Calculated properties

When Al3In (space group I4/mmm) ((001) plane strained biaxially by +2%) is calculated with r²SCAN (remark: doubtful: the k-mesh, or the interpolation on it, may be too coarse), the strain energy Es is 2.873 meV atom⁻¹ and the average in-plane stress (σxx + σyy)/2 (tensile > 0) is 1.507 GPa. When CdHg4S5 (space group R3m) ((0001) plane strained biaxially by -2.4%) is calculated with SevenNet-l3i5 (machine-learned potential), the strain energy Es is 7.762 meV atom⁻¹ and the average in-plane stress (σxx + σyy)/2 (tensile > 0) is -1.947 GPa. We ran RPBE on BaPbTeSe (space group R3m) (+1% [0001] uniaxial strain) and found that its atomic volume is 38.4 Å3/atom. We ran PBE on Li2CuTeS3I (space group Cm) (+2% biaxial strain in the (010) plane) (remark: doubtful) and found that its lattice parameter c is 5.917 angstrom, its maximum first-shell bond length around lithium is 2.667 angstrom and its out-of-plane strain normal to (010) is -0.888 %. When GaVO4 (space group Cmmm) is calculated with PBE, the electron effective mass m* is 0.70 m_e. We ran PBEsol on W3MoO12 (space group Pmm2) (ε = +3% along [001], all other strain components zero) (remark: doubtful) and found that its hole effective mass (harmonic mean over directions) is 1.579 m_e. We ran LDA on ScBN2 (space group Amm2) and found that its atomic volume is 9.2 Å3/atom. When Ag2FBr (space group P4/nmm) is calculated with PBE (remark: doubtful), the atomic volume is 21.2 Å3/atom. When Sn2AsBr (space group Pmn21) (+2% biaxial strain in the (010) plane) is calculated with rev-vdW-DF2, the out-of-plane strain normal to (010) is -1.243 %. We ran PBEsol on YbYH2O4 (space group Pm) and found that its atomic volume is 10.4 Å3/atom. When WTiAl10 (space group P312) is calculated with PET-OMat-S (machine-learned potential), the K0 is 106 GPa. We ran HSE06@PBE on a freestanding sheet of BN and found that its ionization energy is 6.63 eV. We ran PBE on rocksalt ZnO (space group Fm-3m) and found that its Hill shear modulus is 61.70 GPa, its elastic stiffness c44 is 81.51 GPa and its isotropic aggregate VS is 3.053 km s⁻¹. In the lab, ZnO (P63mc) shows a shear modulus of 44.3 GPa and a transverse speed of sound of 2868 m/s (ceramic, conventionally sintered, extrapolated to zero porosity, ultrasonic velocity). We ran PBE0@PBE on NaNbSe2 (space group P63/mmc) ((0001) plane strained biaxially by -1.2%) and found that its calculated band gap Eg is 1.53 eV. When In3ScO6 (space group R3) is calculated with HSE06, the calculated band gap Eg is 3.46 eV. When W3MoSe8 (space group Imm2) ((010) plane strained biaxially by -1.6%) is calculated with PBE+D3(BJ), the maximum first-shell bond length around tungsten is 2.527 angstrom and the out-of-plane strain normal to (010) is 0.643 %. We ran rVV10 on CdCl2 (space group R-3m) and found that its lowest optical-branch frequency at the BZ center (negative for an imaginary mode) is 126.2 cm⁻¹. We ran MACE-MPA-0 (machine-learned potential) on NbCrSe2 (space group P-6m2) ((10-10) plane strained biaxially by -2%) (remark: not the ground state) and found that its strain energy Es is 12.01 meV atom⁻¹ and its average in-plane stress (σxx + σyy)/2 (tensile > 0) is -4.412 GPa. We ran PBE on TiRuO4 (space group Cmmm) ((100) plane strained biaxially by +3%) and found that its total magnetic moment per atom is 0.26 Bohr magnetons per atom. When CsKHfF6 (space group P3m1) is calculated with WC, the calculated direct band gap is 7.463 eV. We ran PBE on rocksalt LiCl (space group Fm-3m) and found that its ε(0) is 15.4. When it is measured, the static permittivity is 11.12 (NaCl structure, 75 K). We ran PBE on Pb2ZrTiO6 (space group P4mm) (+1% [110] uniaxial strain) and found that its a is 5.692 angstrom, its lattice parameter c is 4.389 angstrom, its mass density is 7.584 g/cm3, its avg. NN distance rNN is 2.046 angstrom, its maximum first-shell bond length around zirconium is 2.114 angstrom and its avg. transverse strain εT is -0.616 %. When Co3Ni3PdZn (space group P4mm) is calculated with PBEsol, the DOS near EF (about ±0.2 eV) is 1.190 states/eV per atom, the near-EF spin polarization is -72.79 % and the maximum spin magnetic moment on a single atom is 1.743 μ_B. When HfZrNbN3 (space group P-3m1) (P-3m1 ordered phase, 33% dissimilar pairs) is calculated with PBE, the mass density is 9.695 g/cm3, the avg. NN distance rNN is 2.248 angstrom, the a is 3.199 angstrom and the lattice parameter c is 15.64 angstrom.